AuV4AsN2 [P-6m2], (11-20) face, film 7.5 angstroms in thickness by WC => density of states within about 0.2 eV of the Fermi level 0.753 states/eV per atom
CuY6Se3S2 [C2/m], (010) face, film 17.8 angstroms in thickness by DFT (LDA) => density of states within about 0.2 eV of the Fermi level 0.407 states/eV per atom
intermetallic Ba2PtAl2 [R-3m], (11-20) face, film 8.6 angstroms in thickness by DFT (LDA) => density of states within about 0.2 eV of the Fermi level 0.888 states/eV per atom
intermetallic MgYPd4Sn2 [R-3m], (11-20) face, film 11.5 angstroms in thickness by SG4 => density of states within about 0.2 eV of the Fermi level 0.468 states/eV per atom
RhTeS2 [R-3m] by DFT-PBEsol => density of states within about 0.2 eV of the Fermi level 0.307 states/eV per atom, mean Fermi velocity 6.090 10⁵ m/s, elastic constant C11 116.9 GPa, elastic constant C12 92.79 GPa, elastic constant C13 64.68 GPa, elastic constant C33 227.6 GPa
Y6AsN2S2 [C2/m], (110) face, film 5.3 angstroms in thickness by r2SCAN+D3(BJ) => density of states within about 0.2 eV of the Fermi level 0.820 states/eV per atom
intermetallic Pd3Au2Al [Cmmm], (010) face, film 18.6 angstroms in thickness by OFR2 => density of states within about 0.2 eV of the Fermi level 0.300 states/eV per atom
Zr2Ni2In [Cmmm], (110) surface, 7.5 Å film by DFT-r2SCAN => density of states within about 0.2 eV of the Fermi level 0.939 states/eV per atom